compound; space group; system; theory; remark; result
HfO2; Pca21; Mg on Hf's site next to Y on Hf's site; r²SCAN; the host may rearrange around Mg_Hf(+1); pairing energy ((Mg_{Hf}–Y_{Hf})^{×} formed from Mg_{Hf}^{•} + Y_{Hf}′, positive = bound) 0.86 eV
orthorhombic SrBa2As4; #43; (100) slab, terminated by As over As and Ba2Sr, from the bulk band edges; r2SCAN+rVV10; -; electron affinity (EA) 2.59 eV
BN; -; carbon interstitial migration, zinc-blende, neutral charge state; CCSD(T) embedded in RPA+; "In earlier runs, with structures that HSE06 relaxed itself, its barrier was 1.75 eV, so r2SCAN's may not suit this or the later methods; this method missed its lab check"; migration energy Em for 3D transport 1.89 eV
triclinic UBa2Na2O2S4; #2; N_{S}, site 2i at 0.1 0.2 0.62; r2SCAN with HSE06 band edges; -; FWHM at 300 K of the luminescence from electron capture by a centre of charge 0 0.45 eV
P0.067Ga0.933N; #186; random substitutional alloy; r²SCAN; "The cell didn't keep the structure that is given, since its atoms moved up to 0.9 Å from their sites, so its values are those of a distorted form; The semilocal gap was 1.04 eV narrower at other k-points than at the end members' valleys, so the gap is too wide by about that"; "mean bond length dav(Ga–N) 1.96 Å; mean bond length dav(P–N) 1.90 Å"
rhombohedral Ba2SeS; #166; Eu_{Ba}, in the growth that favours it most; r2SCAN+rVV10 with HSE06 band edges; -; E_form (EF at midgap) 0.20 eV
Mo0.238Cr0.762Si2; P6222; random alloy; r²SCAN; -; "heat of mixing 17.3 meV atom⁻¹; regular-solution interaction parameter 0.287 eV per shared site; density 5.46 g cm⁻³; V/V_Vegard − 1 0.5 %"
cubic Cd3HgTe4; #215; Fe_{Cd}, in the growth that favours it most; r2SCAN+rVV10 with HSE06 band edges; -; "charge-state +1 formation energy (EF at the VB maximum) 0.18 eV; charge-state 0 formation energy (EF at the VB maximum) 0.47 eV; charge-state -1 formation energy (EF at the VB maximum) 1.81 eV"